Computed values

According to r2SCAN meta-GGA, the (010) surface of Sc3Zn4Al2 in C2/m (8.6 Å film) has a density of states N(E) averaged over approximately EF ± 0.2 eV of 0.825 states/eV per atom.

According to HSE12s, the (100) surface of HfTaC2 in P4/nmm (6.4 Å film) (remark: doubtful: it includes the strain energy of another functional's geometry) has a surface energy σ of 3.82 J/m^2.

According to HISS, Tl₃In₂I₅ in C2/m (remark: doubtful) has an electron effective mass of 0.30 m_e.

At the DFT-LDA level, In2SeS in P63mc (remark: doubtful: it includes the strain energy of another functional's geometry) shows an E_f of -0.55 eV atom⁻¹.

At the DFT-LDA level, WAlGe in I4mm shows a density of states N(E) averaged over approximately EF ± 0.4 eV of 0.465 states/eV per atom.

At the optB88-vdW level, the (112̄0) surface of La₂RuSi in R3m (8.4 Å slab) shows an electron work function of 3.33 eV.

At the PET-MAD-S 1.6 (machine-learned potential) level, the (110) surface of TiTa2Ru4Al in P4/mmm (8.7 Å film) shows a surface energy σ of 2.56 J/m^2.

According to r²SCAN+SOC, a neutral Y-on-Ga antisite in LaYGa2 in P4/mmm (32-atom cell, from the pure elements) (remark: doubtful: it includes the strain energy of another functional's geometry) has a defect formation enthalpy ΔHf of 1.80 eV.

According to r2SCAN meta-GGA, the neutral V_Si defect (8-fold site) in CaZn₄Si₃ in P4/mmm (supercell size: 32 atoms) has a mean radial shift ⟨Δr⟩ of the defect's first neighbours (negative if inward) of -0.175 Å and a maximum atomic displacement in the host lattice of 0.177 Å.

At the r2SCAN meta-GGA level, the neutral Zr_Zn defect in ZrCu₉Zn₂ in C2/m (36-site supercell, all Δμ = 0 relative to the elemental phases) shows a defect formation enthalpy ΔHf of -1.13 eV.

At the DFT (PBEsol) level, Sr₂PdCuAs₂ in P6̄m2 (remark: doubtful) shows a density of states N(E) averaged over approximately EF ± 0.4 eV of 0.270 states/eV per atom.

According to r2SCAN meta-GGA, Nb₄AgAu₁₁ in Amm2 (intermediate defect pair) has a shortest Ag–Ag distance of 4.105 Å.

According to r2SCAN meta-GGA, the Ti_V defect (site 1 of 2) in V₄MoRh₅ in P4/mmm (12.5% Ti-doped) has an a-axis lattice constant of 2.732 Å, a unit cell dimension c of 18.40 Å, an average bond length at the dopant site (12 nearest neighbors) of 2.697 Å and a change in average atomic volume of 0.917 %.

At the DFT (PBEsol) level, the In_Al defect in Nb₂Cr₃Al in R3̄m (1-in-4 replacement) shows a density of states N(E) averaged over approximately EF ± 0.4 eV of 0.665 states/eV per atom.

According to rev-vdW-DF2, Ir₄CuAl₅ in P4/mmm has a density of states N(E) averaged over approximately EF ± 0.2 eV of 0.200 states/eV per atom.

At the WC level, the Sb_Bi defect in K₂AgBi in Cmcm (1-in-8 replacement) shows a calculated widest band gap in the vicinity of the Fermi level of 0.812 eV and a calculated energy of the lowest unoccupied state relative to the highest occupied state of 0.812 eV.

At the r2SCAN meta-GGA level, Pt₆Ga₈Ge in R3̄ shows an a-axis lattice constant of 7.365 Å, a unit cell dimension c of 15.82 Å, a volumetric mass density of 12.07 g/cm³, an avg. NN distance rNN of 2.529 Å and a smallest interatomic separation of 2.510 Å.

At the HSEsol level, the neutral V_Sb defect in CsSnSb in C2/m (supercell size: 36 atoms) shows a density of states N(E) averaged over approximately EF ± 0.4 eV of 0.147 states/eV per atom.

According to HSE06 hybrid DFT, the (110) surface of Mn₂Ga₃ in P4/m (8.5 Å slab) (remark: doubtful: it includes the strain energy of another functional's geometry) has a surface energy σ of 0.94 J/m^2.

At the HSE03 level, the (001) surface of Ru₃Rh₂CoAl₆ in Immm (18.8 Å slab) shows a calculated band gap of 0.00 eV.

At the HSEsol level, Mn substituting for Ti (6-fold site) in Ti3Nb3Si4 in Amm2 (1 in 9) shows a density of states N(E) averaged over approximately EF ± 0.4 eV of 0.288 states/eV per atom, an electron spin polarization in an energy window around EF of 11.46 %, a cell spin magnetic moment of 2.817 μ_B and a maximum site-projected spin moment of 3.558 μ_B.

According to HSE06 hybrid DFT, Ti₄Zr₂CoRh₅ in I4/mmm has a calculated band gap of 0.00 eV.

At the HISS level, the (110) surface of Nb₈Au in I4/mmm (20.5 Å slab) (remark: doubtful: it includes the strain energy of another functional's geometry) shows a surface energy σ of 2.87 J/m^2.

According to AM05, the (010) surface of TaCo in Cmcm (4.1 Å film) (remark: doubtful: it includes the strain energy of another functional's geometry) has a surface energy σ of 3.29 J/m^2.

According to r2SCAN meta-GGA, the C_N defect in tetragonal ADA (H₆AsNO₄) (1-in-4 replacement) (remark: doubtful: the cell's symmetry or starting geometry may have kept it from a lower structure) has a substitution energy of 4.33 eV.

According to r2SCAN meta-GGA, the neutral Pd_Zn defect (13-fold site) in HfPdZn₄ in P4/mmm (supercell size: 24 atoms) has a density of states N(E) averaged over approximately EF ± 0.4 eV of 0.452 states/eV per atom.

At the DFT (PBEsol) level, Y₄Sb₃Bi in I4/mmm shows a cell volume per atom of 29.1 Å3/atom.

According to r2SCAN meta-GGA, the F_O defect in Rb₂BaO₂ in C2/m (1-in-14 replacement) (remark: doubtful) has a cell spin magnetic moment of 0.000 μ_B and a maximum site-projected spin moment of 0.002 μ_B.

At the HSE06 hybrid DFT level, a (001)-oriented slab of GeO₂ (thickness: approx. 10 Å) shows a calculated band gap of 3.80 eV.

According to DFT (PBEsol), Ta4VMo in I4/mmm has a bulk modulus of 215 GPa.

At the HSE06 hybrid DFT level, the N_O defect in CaLa₂O₄ in Fd3̄m (1-in-32 replacement) (remark: doubtful: differences from other cells or methods may come from unequal k-meshes, smearings or other settings) shows a maximum site-projected spin moment of 0.551 μ_B.

According to r2SCAN meta-GGA, the (100) surface of MgLa₂SiO₆ in I4/m (8.0 Å slab) has an EA of 2.02 eV.